At the HSE06 hybrid DFT level, Rh on Ga's site in InGaZnO4 (P2/m) (Ga and Zn ordered in rows, charge +1, spin 1/2, about Cs symmetry, nucleus: Ga with 4 O at 1.88 to 1.91 Å, 3.15 Å from the atom with the most spin) (remark: the sign means little, as η is near 1) shows a ⁶⁹Ga nuclear quadrupole coupling eQV_zz/h of 8.08 MHz and an asymmetry parameter of the electric-field-gradient (EFG) tensor of 0.94.
At the binary-encounter-Bethe (BEB) theory on Hartree-Fock orbitals with an ωB97M-V threshold level, gaseous RhF2(NH2) (name: amidodifluororhodium) (remark: not checked against measurements; Hartree-Fock's electronic state may differ from DFT's; a ground state's spin is unsure) shows a total electron-impact ionization cross section at 12 eV of 0.0713 Å², a total electron-impact ionization cross section at 15 eV of 0.496 Å², a total electron-impact ionization cross section at 20 eV of 1.95 Å², a total electron-impact ionization cross section at 30 eV of 4.69 Å², a total electron-impact ionization cross section at 50 eV of 7.45 Å² and a total electron-impact ionization cross section at 70 eV of 8.50 Å².
At the ωB97X-D3(BJ) level, the vapor-phase conversion of IrCl(CO)₂ into IrH(SiH₃)Cl(CO)₂ via SiH₄ oxidative addition shows a q(Ir) (Hirshfeld, product) of 0.04 e.
According to CCSD(T)//PBE0-D3(BJ), the gas-phase reaction Rh(EtCp)(C2H4)2 + NH3 → Rh(NH2)(C2H4)2 + EtCpH (remark: not checked against measurements; the saddle lies below the separated products; the barrier from the reactants' complex may be much higher) has a one-step enthalpic barrier at 298 K, measured from the isolated reactants of 168.8 kJ mol⁻¹.
At the r2SCAN meta-GGA level, carbon at the aluminum position complexed with nitrogen at the oxygen position in sapphire (aluminum oxide) (charge 0, C1 symmetry, local vibrational mode: the highest of 3, shared by the defect's C and N) (remark: its lab check passed, but had no case like this) shows an isotopic shift in harmonic frequency on replacing the defect's ¹⁴N with ¹⁵N of -17.0 cm⁻¹ and a ¹²C→¹³C isotope shift of the harmonic frequency for the defect's C atom of -36.8 cm⁻¹.
According to HSE06 hybrid DFT, V_O + 2 Cl near the a-Al₂O₃/a-InGaZnO₄ interface (0.2 Å from interface 1 on the amorphous InGaZnO₄ side) (remark: one site in one model; a metastable level; the glass itself may hold the carrier; this method missed its lab check) has a defect level (+2/+1) above EV of a-InGaZnO₄ of 2.01 eV.
At the transition-state theory on rev-vdW-DF2//r²SCAN+rVV10 level, the reaction AsH3(g) → AsH2* + H* (dissociative adsorption) at two neighbouring atoms of a step's edge (bare Si and bare Si) on Si(001)-(2×1):H surface with SB steps of the nonrebonded type, bare only at the reaction site (4.73 nm² simulation cell) (remark: r2SCAN+rVV10 missed its lab check on barriers; a spin crossing wasn't calculated) shows a log₁₀ of the rate of crossing the barrier from the gas, per free site, in s⁻¹, at p = 1 Torr and T = 1000 °C of 4.4.
At the transition-state theory on HSE06-D3(BJ)//r²SCAN+rVV10 level, the reaction O-H* + Ru(EtCp)2 → O-Ru(EtCp)* + EtCpH (Ru(EtCp)2 = bis(ethylcyclopentadienyl)ruthenium) at a full inhibitor layer of 3-hexyne (bound by hexyne + H* → C6H11*; 3.0 per nm²), less one molecule per cell, on hydroxylated monoclinic ZrO2(-111), with 4.5 bridging OH per nm² (1.33 nm² cell, gas at 10 Pa) (remark: not checked against measurements; the reference layer relaxed to a lower form; with estimated vibrations) shows a log10(net TOF / s⁻¹) at 150 °C, without competing reactions of -22.6, a log10(net TOF / s⁻¹) at 250 °C, without competing reactions of -17.3 and a log10(net TOF / s⁻¹) at 350 °C, without competing reactions of -14.0.
At the binary-encounter-Bethe (BEB) theory on Hartree-Fock orbitals with an ωB97M-V threshold level, gaseous Zr(CH2SiMe3)Cl3 (name: trichloro(trimethylsilylmethyl)zirconium) (remark: not checked against measurements; Hartree-Fock's electronic state may differ from DFT's) shows an electron-impact ionisation rate coefficient for Maxwellian electrons at kT = 2 eV of 4e-16 m³/s, an electron-impact ionisation rate coefficient for Maxwellian electrons at kT = 3 eV of 4e-15 m³/s, an electron-impact ionisation rate coefficient for Maxwellian electrons at kT = 5 eV of 3.1e-14 m³/s and an electron-impact ionisation rate coefficient for Maxwellian electrons at kT = 10 eV of 1.8e-13 m³/s.
According to optB88-vdW//rev-vdW-DF2, COOH adsorbed on the N-terminated (10-11) surface of ε-TaN (remark: the same calculation in rev-vdW-DF2 missed its lab check) has a ΔEf (vs. H₂O(g), CH₄(g), H₂(g)) of -0.51 eV.
At the r²SCAN+rVV10 level, the reaction Si-F + HF → Si-F + HF of one molecule with one Si-F bond in fluorinated silicate glass (SiOF) containing 7 at.% F (Si₃₆F₈O₆₈ cell) (one 1.58 Å bond sampled as typical, leaving F initially bonded to 1 Si, attacked Si lying 1.58 Å from its F neighbour and 1.60, 1.60 and 1.61 Å from its three O neighbours) (remark: this method missed its lab check on reaction energies; the glass is a bond-switching model; an exchange, so it measures only a rearrangement of the glass) shows a change in Gibbs free energy for reaction plus byproduct release to the gas at 1 bar per gaseous species and 25 °C of 0.00 eV, a change in Gibbs free energy for reaction plus byproduct release to the gas at 1 bar per gaseous species and 400 °C of 0.00 eV and a change in Gibbs free energy for reaction plus byproduct release to the gas at 1 bar per gaseous species and 900 °C of 0.00 eV.
At the HSE06 hybrid DFT level, oxygen at the nitrogen position complexed with a nitrogen monovacancy in wurtzite aluminum nitride (P6₃mc, no. 186) (charge -1, spin 1/2, about Cs symmetry, nucleus: N with 4 Al at 1.88 to 2.01 Å, 2.01 Å from the atom with the most spin, mean of 2 alike) shows an a_iso(¹⁴N) of 19.5 MHz, a nitrogen-14 anisotropic hyperfine parameter (A∥ − a)/2 of 1.59 MHz, an e²Qq/h (¹⁴N) of 0.65 MHz, an asymmetry parameter of the electric-field-gradient (EFG) tensor of 0.78, a Voronoi spin population of the atom of 0.037 electrons and a s-orbital spin population in the atom's PAW sphere of 0.006 electrons.
At the DFT (PBEsol) level, lithium at the carbon position in 3C-silicon carbide (F-43m, no. 216) (charge state +3, Li relaxed off-center, resembling an interstitial–vacancy pair) (remark: from a small supercell, whose images affect the defect strongly) shows a minimum principal value of the onsite force-constant tensor Φii of the lithium atom of 8.3 eV/Å², an intermediate principal on-site spring constant k_mid of lithium of 12.4 eV/Å² and an on-site force constant of Li along the stiffest direction of 12.4 eV/Å².
At the ωB97M-V//ωB97X-D3(BJ) level, the formation of the SiOCl⁺/OH⁻ ion pair in electron collisions with free SiOCl(OH) molecules (remark: not checked against measurements) shows a thermochemical threshold Eth(0 K) of 12.81 eV.
At the RPBE ΔSCF on r²SCAN+rVV10 geometries level, a surface Mo atom (bonded to O and 10 Mo, and to S of the adsorbate; 1.1 Å below the adsorbate-free surface's top heavy atom) beside reacted HexSH (split into C6H13S (on Mo) and H (on Mo)) on Mo(110), with half a layer of O in threefold hollows (2×1) (coverage 0.89 per nm²) (remark: its lab check passed, but had no case like this; other products may be lower) shows a BE(Mo 3d5/2) relative to the Fermi edge with single-line experimental calibration of 228.07 eV and a ΔEB(Mo 3d5/2) relative to the substrate line of 0.17 eV.
According to rev-vdW-DF2, CHNH₂* → CNH₂* + H* on the Al-terminated RuAl(100) surface (remark: not checked against measurements) has a reaction energy at infinite separation of the adsorbed species of 0.56 eV.
At the transition-state theory on rev-vdW-DF2//r²SCAN+rVV10 level, the reaction O-WF5* + H2O → O-WF4(OH)* + HF (co-reactant's ligand exchange; following O-H* + WF6 → O-WF5* + HF; the grafted W is bonded to one O of the surface) on α-cristobalite SiO2(101) with 4.9 single silanols per nm² (1.63 nm² cell) (remark: r2SCAN+rVV10 missed its lab check on barriers) shows a log10[k(300 °C)/s⁻¹], starting from the adsorbed state of 3.9 and a log10[k(400 °C)/s⁻¹], starting from the adsorbed state of 4.9.
According to LDA on r²SCAN+rVV10 geometries, a wurtzite Al₀.₆₇Sc₀.₃₃N(0001) film sandwiched between N-terminated TiN(111) electrodes under short-circuit conditions (8 cation layers thick, ordered alloy with minority cations in zigzag chains, rock-salt TiN strained to match the film, abrupt interfaces, single domain) (remark: the same calculation in r2SCAN+rVV10 missed its lab check; the electrode is strained by up to 5.6%; includes any change in the interface's bonding) has a change in electron Schottky barrier height on polarization reversal (P away from minus toward the electrode) of -0.01 eV.
At the r²SCAN+rVV10 level, polar orthorhombic (Pca21) HfO₂ with N on 6.25% of the anion sites and compensating vacancies on 3.12% of the O sites (stress-free Hf₃₂O₅₈N₄ supercell, uniform polarization switching through the Pbcm phase, oxygen passing through the cation planes) (remark: this method missed its lab check; real films switch at far lower fields) shows an intrinsic Ec from the steepest slope of the path (forward) of 23.1 MV/cm and an Ec (intrinsic, max. path slope, backward) of 19.8 MV/cm.
According to B3LYP-D4/C-PCM with 12 explicit outer waters, aqueous-phase [Co(H₃SiO₄)(H₂O)₅]+ (octahedral, quartet, ligand bound by 1 O, protonated at O ×3; ligand, in any protonation state: silicate) has a Co–O(ligand) distance (mean) of 2.032 Å, a ⟨r(Co–OH2)⟩ of 2.166 Å, a number of hydrogen bonds donated to outer-sphere water molecules of 10 and a number of hydrogen bonds accepted from outer-sphere water molecules of 5.
According to ωB97X-D3(BJ), the transition state of the gas-phase protolysis CoCp(CO)2 + HCl → CoCl(CO)2 + CpH (on the triplet potential energy surface) has a Co···C separation in the bond undergoing cleavage of 2.23 Å, a Mayer bond order of the scissile cobalt–carbon bond of 0.97, a H···Cl separation in the bond undergoing cleavage of 1.36 Å, a Mayer bond order of the scissile hydrogen–chlorine bond of 0.75, a r_Co–Cl (forming bond) of 2.47 Å and a Mayer bond order of the developing cobalt–chlorine bond of 0.36.
At the PBEsol at r²SCAN's lattice level, hydrogen in an interstitial position in ordered Hf₀.₅Zr₀.₅O₂ (Pc, no. 7) (polar orthorhombic phase, Hf and Zr in alternate (001) planes, charge -1, C1 symmetry, local vibrational mode: the highest of 3) shows a harmonic wavenumber for a supercell of 96 lattice sites with single-k-point sampling of 1501 cm⁻¹.
According to PBEsol on r²SCAN+rVV10 geometries, a free-standing (101) film of 6 cation layers cut from tetragonal (P42/nmc) HfO2 (indexed on a 3.6 × 3.6 × 5.2 Å cell, bare, doped with 1 Al for Hf and 1 F for O per 45 Å² cell, dopants in the outermost cation layer) (remark: the same calculation in r2SCAN+rVV10 missed its lab check; the doped film is only metastable; the doped film is only metastable with the dopants in the middle) has a segregation energy relative to the film center (negative = favorable) of -0.995 eV per Al.
At the optB88-vdW//rev-vdW-DF2 level, SiH3SiH adsorbed on Si-terminated C54-TiSi2(111) (remark: the same calculation in rev-vdW-DF2 missed its lab check) shows a formation energy relative to SiH₄(g) and H₂(g) of -0.40 eV.